| formula | space group | system | functional | remark | smallest-magnitude principal value of the ⁶⁹Ga hyperfine tensor [MHz] | gallium-69 hyperfine parameter along the principal axis of second-strongest coupling [MHz] | ⁶⁹Ga principal hyperfine coupling constant (largest in magnitude) [MHz] |
|---|---|---|---|---|---|---|---|
| GaN | - | (B_Ga + Be_i) complex, charge +1, spin 1/2, about Cs symmetry, nucleus: Ga with 4 N at 1.91 to 2.11 Å and 1 Be at 2.54 Å, 3.45 Å from the atom with the most spin, mean of 2 alike | HSE06 hybrid DFT | this charge is never the stable one; the isotropic part lacks core polarization | 22.7 | 23.6 | 28.7 |
| β-Ga2O3 | C2/m | Ca on Ga's site next to Fe on Ga's site, charge +1, spin 3/2, on the Ga site with 6 O at a mean 2.00 Å and the Ga site with 6 O at a mean 2.00 Å, about C1 symmetry, nucleus: Ga with 6 O at 1.91 to 2.11 Å, 3.06 Å from the atom with the most spin | HSE06 hybrid DFT | the ground state is unsure; the isotropic part lacks core polarization | 5.37 | 5.82 | 8.34 |